Computed values

Crystal & Space group & Method & Result \\
\hline
C$_{14}$H$_{19}$N$_{2}$O$_{2}$ & Cc, No. 9 & r²SCAN+rVV10 shifted to the HSE06 gap & threshold energy for direct absorption of 1 per micrometer 3.93 eV; calculated optical absorption onset relative to E$_{g}$ 0.50 eV; threshold energy for direct absorption of 10 per micrometer 5.08 eV; linear absorption coefficient (direct transitions, 589 nm) 0.00 per μm; η$_{max}$ of an ideal 0.5 μm thick solar cell (direct transitions only) 0.1 % \\
PuClF & P$\bar{6}$m2, No. 187 & r²SCAN & energy separation to the next valence band of the same spin 0.00 eV \\